Simulation summary

1. CdZn2SSe2 [Cm]: r²SCAN bulk modulus 64 GPa
2. Sb₄Te₃ [R3̄m]: PBEsol+SOC calculated gap between filled and empty levels 0.000 eV
3. Hf4CuGa [P4/mcc]: HSE06 density of states within about 0.4 eV of the Fermi level 0.836 states/eV per atom
4. Hf₄NbCN₄ [R3m], Hᵢ⁰, 30-atom supercell: r²SCAN-L density of states within about 0.4 eV of the Fermi level 0.300 states/eV per atom
5. Ti₁₁Sb₅ [C2], Bi_Sb (site 1 of 2), 1 in every 10 substituted: TM density of states within about 0.4 eV of the Fermi level 1.022 states/eV per atom
6. HfSn2SiO8 [I-4m2], Ge substituting for Si, 1 in 4: r²SCAN+D3(BJ)-ATM substitution energy 3.51 eV
7. rhombohedral B₁₃C₂, In_B (next to 2 C), 1 in every 26 substituted: HSE06 density of states within about 0.4 eV of the Fermi level 0.080 states/eV per atom
8. Rb2VSe5 [C2]: r²SCAN (remark: not the ground state) net moment 0.12 μB per atom
9. AuSbS₂ [P1̄], V_S⁰ (2-fold site), 32-atom supercell: PBEsol mean outward shift of the defect site's first shell of neighbours -0.277 Å, largest shift of a host atom 0.649 Å
10. NpS2 [P4/nmm], (001) surface, 14.9 Å film: PBEsol+SOC net moment 1.04 μB per atom
11. CdHg₄Te₅(1 0 0) [I4̄m2], 9.2 Å slab: LDA ionization potential 5.15 eV
12. Hf₃Ta₄NbC₈ [P2/m]: PBEsol density of states within about 0.4 eV of the Fermi level 0.275 states/eV per atom
13. PbGe11O16 [C222]: r²SCAN density 5.416 g/cm³, mean distance to the nearest neighbour 1.930 Å, lattice constant a 11.44 Å, lattice constant b 11.59 Å, lattice constant c 5.837 Å, mean distance from Pb to its 3 nearest neighbours 2.126 Å
14. GdCuOSe(1 0 0) [P4/nmm], 3.9 Å slab: r²SCAN net moment 1.75 μB per atom
15. In2Ga5P3Sb4 [Cm], Te substituting for P (next to 4 In), 1 in 9: r²SCAN lattice constant a 7.355 Å, lattice constant b 4.278 Å, lattice constant c 24.40 Å, mean distance from the doped site to its 4 nearest neighbours 2.895 Å, change in volume per atom 2.354 %
16. CdZnSiO₄ [Cm]: HSE06 calculated widest gap near the Fermi level 3.066 eV, calculated gap between filled and empty levels 3.066 eV
17. Pt5In [Cmmm], (010) surface, 6.0 Å film: optB88-vdW (remark: doubtful: it includes the strain energy of another functional's geometry) surface energy 2.08 J/m²
18. Ru₂RhCo₃ [P3m1]: MACE-MPA-0 (machine-learned potential) volume 12.7 Å³ per atom
19. ferroelectric LiTaO3 [R3c], Ni substituting for Ta, 1 in 8: HSE06 calculated gap between filled and empty levels 0.000 eV, net spin moment of the cell 1 μB, largest spin moment on one atom 0.501 μB
20. lautite (CuAsS) [Pnma], Fe substituting for Cu, 1 in 8: r²SCAN density of states within about 0.4 eV of the Fermi level 0.096 states/eV per atom, spin polarisation near the Fermi level -25.43 %, net spin moment of the cell 2.968 μB, largest spin moment on one atom 2.728 μB
21. Hf2TiRh3 [P4/mmm], (110) surface, 8.7 Å film: PBEsol density of states within about 0.2 eV of the Fermi level 0.762 states/eV per atom
22. Ba₂CuSi₂O₇ [C2/c]: PBEsol+SOC largest spin moment on one atom 0.606 μB, largest orbital moment on one atom, in size 0.150 μB
23. TaMnCo2 [Fm-3m], neutral Ta vacancy, 32-atom cell, from the pure elements: PET-OMat-S (machine-learned potential) defect formation energy 2.68 eV
24. InGaTe₃(1 0 0) [C2], 19.1 Å slab: HISS+SOC (remark: doubtful: the cell's symmetry or starting geometry may have kept it from a lower structure) ionization potential 5.64 eV